compound & symmetry & system & theory & remark & result & experiment \\
\hline
indium phosphide & No. 205 & - & PBEsol & - & calculated density 5.255 g/cm^3; average nearest-neighbour interatomic distance 2.527 Å; a 7.170 Å; ⟨d_NN⟩ (P site, 4-fold coordination) 2.568 Å & InP (zincblende, F-43m): density 4.78 g/cm³ \\
TiPdTe4 & P-3m1 & - & rev-vdW-DF2 & - & calculated density 7.026 g/cm^3; average nearest-neighbour interatomic distance 2.741 Å; a 3.934 Å; unit cell dimension c 11.72 Å; ⟨d_NN⟩ (Ti site, 6-fold coordination) 2.803 Å & - \\
beta-strontium disilicide & - & - & PBEsol & - & calculated density 3.604 g/cm^3; average nearest-neighbour interatomic distance 2.601 Å; a 4.391 Å; unit cell dimension c 13.74 Å; d_min(Sr–any atom) 3.162 Å & density 3.51 g/cm³ (α-ThSi2 type, high-pressure high-temperature synthesised form, X-ray diffraction), a = 4.438, c = 13.83 Å (α-ThSi2 type, high-pressure high-temperature synthesised form, X-ray diffraction) \\
Zn2MnBa & No. 123 & spins antiparallel between neighbouring (100) planes & PBE & - & calculated density 6.067 g/cm^3; average nearest-neighbour interatomic distance 2.824 Å & - \\
ordered Cs0.5Rb0.5LuSe2 & No. 1 & - & PBE & - & calculated density 5.934 g/cm^3; average nearest-neighbour interatomic distance 3.008 Å; a 8.360 Å; unit-cell parameter b 8.525 Å; unit cell dimension c 11.06 Å & - \\
ScInSe2Te & R3m & - & PBE+D3(BJ) & - & calculated density 5.722 g/cm^3; average nearest-neighbour interatomic distance 2.755 Å; a 3.971 Å; unit cell dimension c 28.39 Å; ⟨d_NN⟩ (In site, 6-fold coordination) 2.823 Å & - \\
PbSi4C5 & No. 82 & - & PBEsol & - & calculated density 5.449 g/cm^3; average nearest-neighbour interatomic distance 1.924 Å; a 7.139 Å; unit cell dimension c 4.540 Å; ⟨d_NN⟩ (Pb site, 4-fold coordination) 2.220 Å & - \\
Janus SnSSe & No. 156 & - & PBE+D3(BJ) & - & calculated density 5.315 g/cm^3; average nearest-neighbour interatomic distance 2.640 Å; a 3.749 Å; unit cell dimension c 5.898 Å; ⟨d_NN⟩ (Sn site, 6-fold coordination) 2.654 Å & - \\
HfMnO3 & No. 161 & - & PBEsol & not the ground state & calculated density 7.941 g/cm^3; average nearest-neighbour interatomic distance 2.046 Å; a 5.348 Å; unit cell dimension c 14.26 Å; ⟨d_NN⟩ (Hf site, 6-fold coordination) 2.081 Å & - \\
Mg2CdZnTe4 & Cm & - & PBE & - & calculated density 4.548 g/cm^3; average nearest-neighbour interatomic distance 2.755 Å; a 14.95 Å; unit-cell parameter b 9.091 Å; unit cell dimension c 10.88 Å; lattice parameter β (conventional cell) 133.3 degrees & - \\
Sr2TiSnO6 & P4/mmm & - & PBE & - & calculated density 5.556 g/cm^3; average nearest-neighbour interatomic distance 2.147 Å; a 4.036 Å; unit cell dimension c 8.034 Å; ⟨d_NN⟩ (Sr site, 12-fold coordination) 2.850 Å & - \\
AlSc3YN5 & No. 160 & - & PBEsol & - & calculated density 4.747 g/cm^3; average nearest-neighbour interatomic distance 2.219 Å; a 3.173 Å; unit cell dimension c 38.61 Å; ⟨d_NN⟩ (Al site, 6-fold coordination) 2.145 Å & - \\
Bi2Sn6AuAg & No. 3 & - & PBEsol & - & calculated density 9.203 g/cm^3; average nearest-neighbour interatomic distance 2.874 Å; a 6.625 Å; unit-cell parameter b 6.603 Å; unit cell dimension c 6.715 Å; lattice parameter β (conventional cell) 118.2 degrees & - \\
BiSb & Fm-3m & - & PBE & - & calculated density 8.395 g/cm^3; average nearest-neighbour interatomic distance 3.198 Å; a 6.396 Å; d_min(Bi–any atom) 3.198 Å & BiSb (R-3m): density 8.392 g/cm³ (284.15 K, specific gravity of Bi-Sb alloy) \\
ZnPb3S2Se2 & No. 139 & - & PBE & - & calculated density 7.175 g/cm^3; average nearest-neighbour interatomic distance 2.782 Å; a 5.969 Å; unit cell dimension c 11.81 Å; ⟨d_NN⟩ (Pb site, 6-fold coordination) 3.041 Å & - \\
Sn3Pb4Se7 & No. 166 & R-3m-type order, 14% pairs of dissimilar atoms & LDA & - & calculated density 7.707 g/cm^3; average nearest-neighbour interatomic distance 2.981 Å; a 4.229 Å; unit cell dimension c 72.54 Å & - \\